{"compound": "NpPtSb", "space_group": "#216", "method": "r2SCAN", "minimum neptunium–platinum bond distance d_min [Å]": 2.90, "minimum platinum–antimony bond distance d_min [Å]": 2.90}
{"compound": "Ag3Pd3Se8", "space_group": "#166", "method": "r2SCAN", "bare conduction-electron plasma energy Ep [eV]": 2.64, "first (lowest) plasmon energy [eV]": 17.19, "solar-weighted absorptance of an optically thick sample [%]": 48, "T_lum (film thickness 10 nm) [%]": 29, "width of the energy range where the principal components of Re ε differ in sign [eV]": 0.00, "mean imaginary dielectric constant ε₂ due to interband transitions at wavelengths of 800 to 2500 nm": 23}
{"compound": "Rb3LiZn2F9", "space_group": "#164", "method": "r2SCAN", "ΔEf [eV atom⁻¹]": -2.72}
{"compound": "PdTcF6", "space_group": "#148", "method": "r2SCAN", "effective mass of conduction electrons within the a–b plane [m_0]": 7.8, "electron mass parallel to the c-axis [m_0]": 8.6}